## junction between Ba0.5Pb0.5HfO3 and LaInO3 on Ba0.5Pb0.5HfO3(001)
a dielectric-dependent hybrid with spin–orbit coupling results
remark: this method failed a lab check: barrier for electrons
electron barrier from the first layer into the second: -0.043 eV

## tetragonal NbIr (100)/monoclinic Y2SiO5 (11-1)
r2SCAN+rVV10 with HSE06 band edges results
remark: this method failed a lab check: a barrier's change between two metals on one substrate
electron barrier: 1.47 eV
hole barrier: 5.09 eV

## CrMn gate electrode on SiO2
r2SCAN with HSE06 band edges results
remark: a learned potential made the glass; doubtful
hole barrier: 5.07 eV

## junction between AlAs0.0625P0.1875Sb0.75 and ZnTe on GaSb(110)
HSE06 with spin–orbit coupling results
hole barrier from the first layer into the second: 0.316 eV
calculated first layer's gap: 1.370 eV
calculated second layer's gap: 1.953 eV

## LaSi on Si(001)
r2SCAN meta-GGA results
interface energy: 0.63 J/m²

## interface between Si0.9La0.1O1.67N0.19 and 4H-SiC
r2SCAN meta-GGA results
remark: a learned potential made the glass
insulator density: 2.701 g/cm³
insulator's optical permittivity: 2.438

## Co gate electrode on ZrO2
r2SCAN with HSE06 band edges results
remark: a learned potential made the glass; doubtful
hole barrier: 3.54 eV

## YAlO3 (001) with a Rh (111) overlayer
r2SCAN+rVV10 with HSE06 band edges results
electron barrier: 3.83 eV

## junction between Al0.8125Ga0.1875As and In0.4375Ga0.5625P on GaAs(001)
HSE06 with spin–orbit coupling results
electron barrier from the first layer into the second: -0.021 eV
hole barrier from the first layer into the second: 0.009 eV
calculated first layer's gap: 1.967 eV
calculated second layer's gap: 1.955 eV

## interface between Hf0.9B0.1O1.95 and GaN
dielectric-dependent PBE0 results
remark: a learned potential made the glass
calculated insulator gap: 6.273 eV

## rhombohedral La4Ti3O12 (0001) covered by monoclinic NiPS3 (001)
r2SCAN+rVV10 with HSE06 band edges results
valence offset (film less substrate): -0.23 eV
conduction offset (film less substrate): -1.74 eV

## junction between AlAs0.9375P0.0625 and GaP0.875Sb0.125 on GaAs(001)
HSE06 with spin–orbit coupling results
electron barrier from the first layer into the second: 0.056 eV
hole barrier from the first layer into the second: -0.540 eV
calculated first layer's gap: 1.987 eV
calculated second layer's gap: 1.502 eV